Simulation summary

We ran DFT (r2SCAN) on the (001) surface of Pt2SnSb3 (#4) and found that its surface energy is 0.76 J/m2.